compound	system	functional	electron affinity χ [eV]
At2 Pb1	2D sheet, two layers, parallel, At over a deeper At	rev-vdW-DF2	4.16